Computed values

## a free-standing (111) film of 3 cation layers cut from monoclinic (P21/c) ZrO2, with 4 × (O replaced by 2 F) on each face per 49 Å² cell
one-shot HSE06 on r2SCAN+rVV10 orbitals and geometries results
remark: not checked against measurements
ionisation energy minus that of the adsorbate-free film (taken from the bulk valence band edge, mean of both sides): 2.63 eV

## freestanding (010)-oriented nonpolar Pbcn Hf₀.₅Zr₀.₅O₂ thin film with a thickness of 6 cation layers, 1 H₂O adsorbed on each side of the slab per 26 Å² cell, Hf and Zr on alternating planes, indexed to a 4.9 × 5.7 × 5.2 Å bulk cell
HSE06 on r2SCAN+rVV10 geometries results
remark: not checked against measurements; the bare film is only metastable; it may have no barrier to the lower form; sensitive to the arrangement of H; only metastable
ionisation energy minus that of the adsorbate-free film (taken from the bulk valence band edge, mean of both sides): -0.58 eV